Simulation summary

compound; case; functional; remark; transition-state energy (relative to the separated reactants) [eV]; activation barrier (from the adsorbed state) [eV]; shift of the transition-state energy by the inhibitor (inhibited less uninhibited surface, each at its best site) [eV]; reaction energy (from the separated reactants to the adsorbed products) [eV]
bare Ru(0001); "reaction HfCp2Me2 → C12H15Hf* + H* (by C-H scission; HfCp2Me2 = bis(cyclopentadienyl)dimethylhafnium) at a full inhibitor layer of 3-hexyne (bound by hexyne → C6H9* + ½ H2; 3.2 per nm²), less one molecule per cell,, 1.57 nm² cell"; rev-vdW-DF2//r²SCAN+rVV10; not checked against measurements; 1.40; 1.91; 2.43; 0.92